Computed values

Tl4CaO3 (space group Cc, no. 9)
functional: r²SCAN
crystal density: 7.37 g/cm^3
energy relative to competing phases: 178 meV per atom
cohesive energy per atom: 3.50 eV/atom

Sr5Sb2O2 (space group Ima2, no. 46), (010) facet
functional: r2SCAN+rVV10
surface formation energy: 0.7 J m-2

Ru2AlGe2 (space group P-4c2, no. 116)
functional: r2SCAN+rVV10
total magnetic moment per atom: 0.0 μ_B/atom

CrMoO3 (space group R3c, no. 161)
functional: r2SCAN+U
maximum local moment m_max: 2.36 μ_B
magnetic polarization J: 0.00 T
energy by which FM order is favored over the best competing order: -87 meV per magnetic atom

tin monophosphide (space group I4/mmm, no. 139)
functional: r²SCAN
volume: 23 Å³ per atom

Li4CoGa2 (space group R-3m, no. 166), (0001) facet
functional: r²SCAN
work function Φ: 3.0 eV

RaThHg2Pb2 (space group P-6m2)
functional: isotropic Eliashberg theory in PBEsol
isotropic Migdal–Eliashberg critical temperature: 0.0 K

PbSn2GeTe4 (space group Cm, no. 8)
functional: strained cells' levels (r2SCAN, without spin-orbit coupling)
deformation potential E_def of the valence band: 4.1 eV

thionyl difluoride (space group Pmn21, no. 31)
functional: HSE06+D3
E_form: -1.6 eV/atom

PdGeS (space group P213, no. 198)
functional: r2SCAN+rVV10
crystal density: 6.85 g/cm^3
energy relative to competing phases: 23 meV per atom
cohesive energy per atom: 4.35 eV/atom

CdZn3Sb8O16 (space group P1, no. 1)
functional: r2SCAN+rVV10
E_form: -1.5 eV/atom

Ca2CuNi2V3O12 (space group Iba2, no. 45)
functional: r2SCAN+U
remark: the magnetic order is undecided
maximum local moment m_max: 1.69 μ_B
magnetic polarization J: 0.00 T
energy by which FM order is favored over the best competing order: -1 meV per magnetic atom